{"formula": "tetragonal ordered KTa0.5Nb0.5O3", "sg": "P4mm", "case": "-1% (001) biaxial strain", "xc": "GW (G0W0 from PBE)", "calculated smallest direct gap [eV]": 3.763}
{"formula": "hexagonal ordered InSe0.5S0.5", "sg": "P-6m2", "case": "-2% (0001) biaxial strain", "xc": "r²SCAN+D3(BJ)", "a-axis lattice constant [Å]": 3.867, "c-axis lattice parameter [Å]": 16.87, "mass per unit volume [g/cm^3]": 5.180, "average nearest-neighbor distance [Å]": 2.565, "shortest Se–neighbor distance in the first coordination shell [Å]": 2.609, "first-shell Se bond distance (max.) [Å]": 2.609}